Simulation summary

RuRh2Pt [R-3m] by r²SCAN -> optical absorption per unit volume of a small spherical particle in water between 400 and 700 nm 6.7 μm²/μm³, optical absorption per unit volume of a small spherical particle in water between 700 and 1350 nm 1.3 μm²/μm³
Co3Se4 [C2/m] by r²SCAN -> Curie-Weiss temperature θCW -287 K
Ba2Au7In [#115] by r²SCAN -> ρλ along the worst axis 22.6 ×10⁻¹⁶ Ω m²
RbNaI2 [#166] by HSE -> computed band gap Eg 4.7 eV